DFT results

When the band of the twist of CH2 bonded to C and N (3 modes per cell) at the reacting site after the step N-H* + Hf(NEtMe)4 → N-Hf(NEtMe)3* + HNEtMe on α-cristobalite SiO2(101) surface with 4.9 NH2/nm² (1.6 nm² surface cell) is calculated with r2SCAN+rVV10 (remark: one of several forms of this termination; the product may have lower forms), the share of the assigned vibration in the band is 64 %.
When the band of the skeletal bend at N bonded to two C and Hf (mixed with the skeletal bend at Hf bonded to three N and Si; Hf-N stretch of N bonded to two C and Hf; the lower in wavenumber of 2 such; one mode per cell) at the reacting site after the step Si-H* + Hf(NEtMe)4 → Si-Hf(NEtMe)3* + HNEtMe on hydrogen-terminated silicon (100)-(2×1) with one hydrogen atom at each end of every dimer (1.2 nm² surface cell) is calculated with r2SCAN+rVV10 (remark: the product may have lower forms), the share of the assigned vibration in the band is 37 %.
We ran r2SCAN+rVV10 on the band of the skeletal bend at C bonded to Mo and O (mixed with the skeletal bend at Mo bonded to five C and N; the higher in wavenumber of 2 such; 2 modes per cell) at the reacting site after the step Mo(CO)6 → Mo(CO)5* + CO on β-Si3N4(0001) with 6.0 NH2 and 6.0 NH per nm² (1.5 nm² cell) (remark: the product may have lower forms) and found that its share of the assigned vibration in the band is 61 %.